Calculated properties

SrBeSbH in #156, uniaxially strained by +3% along [0001]
functional: DFT (LDA)
remark: without LO-TO splitting
highest-frequency Γ mode without LO–TO splitting: 1462 1/cm

Ti2MoAu in #40
functional: DFT (PBEsol)
remark: doubtful: the average over energy may be far from the value at the Fermi level itself, and can even change the other way
N(E) within ~0.2 eV of EF: 0.788 states/eV per atom